{"compound": "Si10GeCSn8", "space_group": "P1, triclinic", "method": "r2SCAN+SOC", "ΔE_mix vs. Cm Si5GeSn4 and Cm Si5CSn4 [meV/atom]": 11.39}